Q: What does DFT (r2SCAN) give for the Ti-N pair (Ti on Ir's site and interstitial N) in Ir (Fm-3m) (108-site supercell) (remark: not checked against measurements)?
A: The binding energy (most stable structure identified, positive for attraction and negative for repulsion) is 0.346 eV.

Q: What does PBEsol on rescaled r2SCAN geometries give for the substitutional-interstitial W-N pair (W on the Cu site) in copper (Fm-3m) (separated by 3.15 Å, 3 host atoms adjacent to both, 6 Cu around N, 108-site supercell) (remark: not checked against measurements)?
A: The binding energy (positive for attraction) is -0.156 eV.

Q: What does rev-vdW-DF2 on r2SCAN+rVV10 geometries give for one Cd atom on free-standing pristine monolayer 1H-WS2 (remark: the same calculation in r2SCAN+rVV10 missed its lab check)?
A: The binding energy at the most stable site, relative to the free atom (positive = bound) is 0.16 eV and the transition-state energy for penetration relative to the free atom is 8.78 eV.

Task: estimate the HSE06+rVV10 on r2SCAN+rVV10 geometries result for one Ag atom on substrate-free graphene with a hexagonal six-atom vacancy whose 6 undercoordinated edge atoms are exchanged for O (remark: the same calculation in r2SCAN+rVV10 missed its lab check).
Answer: binding energy at the most stable site, relative to the free atom (positive = bound) 0.22 eV, transition-state energy for penetration relative to the free atom -0.01 eV, relative energy of the deepest site (zero: adatom on pristine sheet) -0.04 eV and transition-state energy of through-layer migration, adatom on the pristine layer as reference 0.17 eV

Q: What does rev-vdW-DF2 on r2SCAN+rVV10 geometries give for single Zr atom on freestanding 1H-WS2 monolayer with an S divacancy formed by removing the top and bottom S atoms of one column (remark: the same calculation in r2SCAN+rVV10 missed its lab check)?
A: The binding energy at the most stable site, relative to the free atom (positive = bound) is 5.99 eV, the transition-state energy for penetration relative to the free atom is -1.05 eV, the relative energy of the deepest site (zero: adatom on pristine sheet) is -3.49 eV and the transition-state energy of through-layer migration, adatom on the pristine layer as reference is 1.45 eV.

Q: What does HSE06+rVV10 on r2SCAN+rVV10 geometries give for one Y atom on a free-standing octahedral (1T) SnS2 monolayer missing one S atom from its upper face (remark: the same calculation in r2SCAN+rVV10 missed its lab check)?
A: The binding energy at the most stable site, relative to the free atom (positive = bound) is 8.09 eV, the transition-state energy for penetration relative to the free atom is -5.34 eV, the relative energy of the deepest site (zero: adatom on pristine sheet) is -2.24 eV and the transition-state energy of through-layer migration, adatom on the pristine layer as reference is 0.50 eV.

Q: What does HSE06+rVV10 on r2SCAN+rVV10 geometries give for one In atom on free-standing monolayer 1H-MoSe2 with O in place of one Se of the upper face (remark: the same calculation in r2SCAN+rVV10 missed its lab check)?
A: The binding energy at the most stable site, relative to the free atom (positive = bound) is 1.90 eV, the transition-state energy for penetration relative to the free atom is 2.90 eV, the relative energy of the deepest site (zero: adatom on pristine sheet) is -0.57 eV and the transition-state energy of through-layer migration, adatom on the pristine layer as reference is 4.22 eV.

Task: estimate the rev-vdW-DF2 on r2SCAN+rVV10 geometries result for Zr adatom on a free-standing graphene sheet with a C monovacancy edged by 3 N dopants, one on each rim site (remark: the same calculation in r2SCAN+rVV10 missed its lab check).
Answer: binding energy at the most stable site, relative to the free atom (positive = bound) 6.61 eV, transition-state energy for penetration relative to the free atom -4.78 eV, relative energy of the deepest site (zero: adatom on pristine sheet) -4.46 eV and transition-state energy of through-layer migration, adatom on the pristine layer as reference -2.63 eV

Task: estimate the PBEsol on rescaled r2SCAN geometries result for the substitutional-interstitial Mn-O pair (Mn on the Al site) in aluminium (Fm-3m) (108-atom host supercell, defects separated by 2.06 Å, no host atom adjacent to both, 3 aluminum atoms next to the oxygen) (remark: not checked against measurements; takes r2SCAN's k-mesh correction, which is too large for this functional).
Answer: binding energy (positive for attraction) -0.391 eV

Task: estimate the RPBE on r2SCAN+rVV10 geometries result for Pd adatom on free-standing 1H-MoS2 monolayer with a MoS_3 vacancy cut from the upper face, one Mo removed with three of its S neighbours (remark: the same calculation in r2SCAN+rVV10 missed its lab check).
Answer: binding energy at the most stable site, relative to the free atom (positive = bound) 3.74 eV, transition-state energy for penetration relative to the free atom -2.98 eV, relative energy of the deepest site (zero: adatom on pristine sheet) -2.22 eV and transition-state energy of through-layer migration, adatom on the pristine layer as reference -1.46 eV

Q: What does RPBE on r2SCAN+rVV10 geometries give for one Au atom on free-standing graphene with a single C vacancy, at 4% biaxial tension (remark: the same calculation in r2SCAN+rVV10 missed its lab check)?
A: The binding energy at the most stable site, relative to the free atom (positive = bound) is 2.64 eV, the transition-state energy for penetration relative to the free atom is -1.11 eV, the relative energy of the deepest site (zero: adatom on pristine sheet) is -2.80 eV and the transition-state energy of through-layer migration, adatom on the pristine layer as reference is -1.27 eV.

Q: What does HSE06+rVV10 on r2SCAN+rVV10 geometries give for Ag adatom on free-standing 1H-WS2 monolayer with a WS_3 vacancy cut from the upper face, one W removed with three of its S neighbours (remark: the same calculation in r2SCAN+rVV10 missed its lab check)?
A: The binding energy at the most stable site, relative to the free atom (positive = bound) is 2.48 eV, the transition-state energy for penetration relative to the free atom is -1.99 eV, the relative energy of the deepest site (zero: adatom on pristine sheet) is -1.91 eV and the transition-state energy of through-layer migration, adatom on the pristine layer as reference is -1.43 eV.

Q: What does RPBE on r2SCAN+rVV10 geometries give for an isolated Li atom on suspended single-layer h-BN with a V_B defect whose 3 nearest-neighbour atoms are replaced by O (remark: the same calculation in r2SCAN+rVV10 missed its lab check)?
A: The binding energy at the most stable site, relative to the free atom (positive = bound) is 0.71 eV, the transition-state energy for penetration relative to the free atom is 0.35 eV, the relative energy of the deepest site (zero: adatom on pristine sheet) is -0.77 eV and the transition-state energy of through-layer migration, adatom on the pristine layer as reference is 0.28 eV.

Q: What does HSE06+rVV10 on r2SCAN+rVV10 geometries give for one copper atom on free-standing monolayer 1H-MoS2 with one molybdenum vacancy (remark: the same calculation in r2SCAN+rVV10 missed its lab check)?
A: The binding energy at the most stable site, relative to the free atom (positive = bound) is 5.48 eV and the relative energy of the deepest site (zero: adatom on pristine sheet) is -4.11 eV.

Q: What does rev-vdW-DF2 give for Hf single atom on pristine 1H-phase TaS2 monolayer, free-standing (remark: the same calculation in r2SCAN+rVV10 missed its lab check)?
A: The binding energy at the most stable site, relative to the free atom (positive = bound) is 7.15 eV, the transition-state energy for penetration relative to the free atom is -3.61 eV, the relative energy of the deepest site (zero: Hf atom in its bulk) is -0.67 eV and the saddle-point energy for Hf permeation through the sheet, relative to bulk Hf is 2.87 eV.

Task: estimate the HSE06+rVV10 on r2SCAN+rVV10 geometries result for lone Na atom on a substrate-free h-BN monolayer having a single vacancy at an B site (remark: the same calculation in r2SCAN+rVV10 missed its lab check).
Answer: binding energy at the most stable site, relative to the free atom (positive = bound) 4.09 eV, transition-state energy for penetration relative to the free atom -0.77 eV, relative energy of the deepest site (zero: adatom on pristine sheet) -3.95 eV and transition-state energy of through-layer migration, adatom on the pristine layer as reference -0.64 eV

Task: estimate the r2SCAN+rVV10 result for one Cs atom on suspended single-layer h-BN with a 21.8° tilt GB made of 5-7 rings, B-B bonded (remark: this method missed its lab check).
Answer: binding energy at the most stable site, relative to the free atom (positive = bound) 0.81 eV, transition-state energy for penetration relative to the free atom 9.07 eV, relative energy of the deepest site (zero: Cs atom in its bulk) -0.03 eV, saddle-point energy for Cs permeation through the sheet, relative to bulk Cs 9.85 eV, relative energy of the deepest site (zero: adatom on pristine sheet) -0.53 eV and transition-state energy of through-layer migration, adatom on the pristine layer as reference 9.35 eV

Q: What does r2SCAN+rVV10 give for Co/1H-WSe2 free-standing monolayer with two adjacent top-face Se monovacancies (one Co atom) (remark: this method missed its lab check)?
A: The binding energy at the most stable site, relative to the free atom (positive = bound) is 4.03 eV, the transition-state energy for penetration relative to the free atom is -1.13 eV, the relative energy of the deepest site (zero: Co atom in its bulk) is 0.86 eV, the saddle-point energy for Co permeation through the sheet, relative to bulk Co is 3.77 eV, the relative energy of the deepest site (zero: adatom on pristine sheet) is -2.32 eV and the transition-state energy of through-layer migration, adatom on the pristine layer as reference is 0.59 eV.

Q: What does rev-vdW-DF2 on r2SCAN+rVV10 geometries give for one Ta atom on free-standing monolayer 1H-MoTe2 with two Te vacancies, one in each face and as close as they can be (remark: the same calculation in r2SCAN+rVV10 missed its lab check)?
A: The binding energy at the most stable site, relative to the free atom (positive = bound) is 6.89 eV, the transition-state energy for penetration relative to the free atom is -5.95 eV, the relative energy of the deepest site (zero: adatom on pristine sheet) is -4.67 eV and the transition-state energy of through-layer migration, adatom on the pristine layer as reference is -3.72 eV.

Task: estimate the RPBE on r2SCAN+rVV10 geometries result for a lone silver (Ag) atom on free-standing pristine monolayer 1H-WSe2, lattice stretched 6% in both in-plane directions (remark: the same calculation in r2SCAN+rVV10 missed its lab check; may not be converged).
Answer: binding energy at the most stable site, relative to the free atom (positive = bound) -0.20 eV and transition-state energy for penetration relative to the free atom 2.12 eV

Q: What does r2SCAN+rVV10 give for single Pb atom on free-standing graphene with a C monovacancy (remark: this method missed its lab check)?
A: The binding energy at the most stable site, relative to the free atom (positive = bound) is 3.48 eV, the transition-state energy for penetration relative to the free atom is 2.42 eV, the relative energy of the deepest site (zero: Pb atom in its bulk) is -0.38 eV, the saddle-point energy for Pb permeation through the sheet, relative to bulk Pb is 5.52 eV, the relative energy of the deepest site (zero: adatom on pristine sheet) is -3.01 eV and the transition-state energy of through-layer migration, adatom on the pristine layer as reference is 2.89 eV.

Task: estimate the r2SCAN+rVV10 result for one Au atom on a free-standing trigonal-prismatic (1H) MoSe2 monolayer missing one Se atom from its upper face (remark: this method missed its lab check).
Answer: binding energy at the most stable site, relative to the free atom (positive = bound) 3.46 eV, transition-state energy for penetration relative to the free atom 1.78 eV, relative energy of the deepest site (zero: Au atom in its bulk) 0.36 eV, saddle-point energy for Au permeation through the sheet, relative to bulk Au 5.60 eV, relative energy of the deepest site (zero: adatom on pristine sheet) -2.42 eV and transition-state energy of through-layer migration, adatom on the pristine layer as reference 2.82 eV

Task: estimate the HSE06-D3(BJ) on r2SCAN+rVV10 geometries result for a lone S atom on a substrate-free monolayer of hexagonal BN with one vacant N site (the relaxed defect's two sides differ, and one is called the upper) (remark: barely checked against measurements).
Answer: binding energy at the most stable site (relative to the free atom, positive if bound) 6.18 eV and energy relative to an adatom on the pristine sheet (at its deepest site) -5.40 eV

Q: What does r2SCAN+rVV10 give for one Ir adatom on unsupported graphene with a tri-vacancy (remark: this method missed its lab check)?
A: The binding energy at the most stable site, relative to the free atom (positive = bound) is 9.69 eV, the relative energy of the deepest site (zero: Ir atom in its bulk) is -2.11 eV and the relative energy of the deepest site (zero: adatom on pristine sheet) is -8.50 eV.

Task: estimate the RPBE on r2SCAN+rVV10 geometries result for Pt/1H-MoS2 free-standing monolayer with two adjacent top-face S monovacancies (one Pt atom) (remark: the same calculation in r2SCAN+rVV10 missed its lab check).
Answer: binding energy at the most stable site, relative to the free atom (positive = bound) 4.54 eV, transition-state energy for penetration relative to the free atom -0.06 eV, relative energy of the deepest site (zero: adatom on pristine sheet) -2.40 eV and transition-state energy of through-layer migration, adatom on the pristine layer as reference 2.07 eV

Task: estimate the HSE06+rVV10 on r2SCAN+rVV10 geometries result for one Mn atom on free-standing monolayer h-BN with a single N vacancy (remark: the same calculation in r2SCAN+rVV10 missed its lab check).
Answer: binding energy at the most stable site, relative to the free atom (positive = bound) 1.79 eV and relative energy of the deepest site (zero: adatom on pristine sheet) -1.61 eV

Q: What does rev-vdW-DF2 on r2SCAN+rVV10 geometries give for single Ga atom on freestanding pristine monolayer InSe (remark: the same calculation in r2SCAN+rVV10 missed its lab check; may not be converged)?
A: The binding energy at the most stable site, relative to the free atom (positive = bound) is 1.35 eV and the transition-state energy for penetration relative to the free atom is 0.16 eV.

Task: estimate the rev-vdW-DF2 on r2SCAN+rVV10 geometries result for one Ca atom on defect-free freestanding single-layer 1T-HfSe2 (remark: the same calculation in r2SCAN+rVV10 missed its lab check; may not be converged).
Answer: binding energy at the most stable site, relative to the free atom (positive = bound) 3.23 eV and transition-state energy for penetration relative to the free atom 0.71 eV

Q: What does r2SCAN+rVV10 give for 1T-ZrS2 monolayer, free-standing, with adjacent upper-face and lower-face S vacancies at minimum separation and one Ir atom (remark: this method missed its lab check; the empty opening is metastable)?
A: The binding energy at the most stable site, relative to the free atom (positive = bound) is 7.76 eV, the transition-state energy for penetration relative to the free atom is -6.06 eV, the relative energy of the deepest site (zero: Ir atom in its bulk) is -0.18 eV, the saddle-point energy for Ir permeation through the sheet, relative to bulk Ir is 1.52 eV, the relative energy of the deepest site (zero: adatom on pristine sheet) is -2.50 eV and the transition-state energy of through-layer migration, adatom on the pristine layer as reference is -0.81 eV.

Q: What does rev-vdW-DF2 on r2SCAN+rVV10 geometries give for one Ru atom on free-standing graphene with a Stone-Wales defect (remark: the same calculation in r2SCAN+rVV10 missed its lab check)?
A: The binding energy at the most stable site, relative to the free atom (positive = bound) is 2.85 eV, the transition-state energy for penetration relative to the free atom is 0.10 eV, the relative energy of the deepest site (zero: adatom on pristine sheet) is -1.02 eV and the transition-state energy of through-layer migration, adatom on the pristine layer as reference is 1.93 eV.

Task: estimate the rev-vdW-DF2 on r2SCAN+rVV10 geometries result for Pt adatom on freestanding O-doped divacancy graphene with 4 O atoms substituted at the vacancy edge (remark: the same calculation in r2SCAN+rVV10 missed its lab check).
Answer: binding energy at the most stable site, relative to the free atom (positive = bound) 2.80 eV, transition-state energy for penetration relative to the free atom -0.38 eV, relative energy of the deepest site (zero: adatom on pristine sheet) -0.94 eV and transition-state energy of through-layer migration, adatom on the pristine layer as reference 1.48 eV

Q: What does RPBE on r2SCAN+rVV10 geometries give for a lone silver (Ag) atom on free-standing pristine monolayer 1H-MoS2, lattice stretched 6% in both in-plane directions (remark: the same calculation in r2SCAN+rVV10 missed its lab check)?
A: The binding energy at the most stable site, relative to the free atom (positive = bound) is 0.35 eV and the transition-state energy for penetration relative to the free atom is 2.30 eV.